Calculated properties

zirconium cobalt silicide (ZrCoSi) (Pnma), (001) surface, outermost layer Zr, subsurface Si; r2SCAN; surface formation energy: 2.63 J/m²
ordered Ga0.5Al0.5F3 (10-14) surface (R-3), outermost layer 2 F, subsurface GaAlF2; r2SCAN; surface formation energy: 1.04 J/m²
La5B2N6 (C2/m), (010) surface, ending in La5B2N6 over La5B2N6; r2SCAN; surface formation energy: 1.16 J/m²
Ge2SbS3 (P21/m), (100) surface, ending in S over Ge; r²SCAN+rVV10; surface formation energy: 0.30 J/m²
barium copper fluoride (Ba2CuF6) (Cmce), (110) surface, outermost layer F, subsurface Ba; r2SCAN; surface formation energy: 0.61 J/m²
CoPd intermetallic (Cmcm), (001) surface, outermost layer CoPd, subsurface CoPd; r2SCAN; surface formation energy: 1.84 J/m²
wurtzite BeO (11-20) surface (P6_3mc), outermost layer BeO, subsurface BeO; r2SCAN; surface formation energy: 1.62 J/m²
BaCr(PO4)2 (11-2) surface (C2/m), outermost layer O, subsurface O and 2 O; r2SCAN; surface formation energy: 0.71 J/m²
spinel MgFe2O4 (310) surface, outermost layer a half-occupied layer of FeO2, subsurface O; r²SCAN+U; surface formation energy: 1.49 J/m²
Bi2IrO6 (Pc), (010) surface, ending in O over O and O; r2SCAN; surface formation energy: 0.82 J/m²
BaZrGeO5 (130) surface (C2/c), outermost layer 2 O, subsurface O; r2SCAN; surface formation energy: 1.13 J/m²
sillenite Bi12TiO20 (110) surface, outermost layer a half-occupied layer of Bi, subsurface 3 O; r2SCAN; surface formation energy: 0.55 J/m²